formula & system & method & minimum internuclear distance r$_{min}$(Al–C) [Å] \\
\hline
gaseous Al(CF3)2⁺ & singlet, rearranged, cation of: bis(trifluoromethyl)aluminium & ωB97X-D3(BJ) & 2.127 \\